First-principles data

Within DFT-r2SCAN, the point defect Pt_Ni (site 2 of 5) in tetragonal Rh3CoNi12 (space group P4/mmm, No. 123) (with 4.17% platinum) is found to have a density of electronic states g(E) within roughly 0.4 eV on either side of the Fermi level of 1.097 states/eV per atom, a spin polarization near the Fermi level of -66.67 %, a net spin magnetic moment per cell of 28.75 μ_B and a largest local spin magnetic moment μ_spin of 2.063 μ_B.